DFT results

Q: What does r2SCAN on HSE06 geometries give for Mn substituting for Ga adjacent to P substituting for N (Mn_Ga–P_N) in wurtzite gallium nitride [P6_3mc] (charge +2, spin 1, about C3v symmetry, nucleus: Ga with 3 N at 1.92 Å and 1 P at 2.27 Å, 3.7 Å from the atom with the most spin, mean of 3 alike)?
A: The nuclear quadrupole coupling constant (NQCC) of gallium-69 is 19.6 MHz and the ∫(ρ↑ − ρ↓) dV over the atom's Voronoi cell is 0.011 electrons.

Q: What does ωB97M-V with measured sublimation enthalpies give for the reaction Zn(C2H5)2(g) + 1/2 [NiCl2]2(g) → Ni(s) + ZnCl2(g) + C2H4(g) + C2H6(g) (remark: this method missed its lab check)?
A: The ΔH_298K for the reaction is -2.20 eV.